DFT results

Compound, Case, Method, Remark, "Energy of reaction for passivation, atoms referenced to N2 molecules, Fermi energy at midgap of a-InGaZnO4 (negative = exothermic) [eV]", "ΔE_pass for NH3 → passivated defect + 3/2 H2, E_F at midgap of a-InGaZnO4 (negative = exothermic) [eV]"
V_O with added N near the a-SiO2/a-InGaZnO4 interface, "a-InGaZnO4 side of interface 1, d = 6.4 Å", HSE06, one site in one model; a nearby site is lower; a lower state of another sort isn't counted; a lower structure may be missing; the defect moves or rebonds away from this site; includes a wider rearrangement of the stack; an unsure charge correction; not checked against measurements, -1.10, 0.01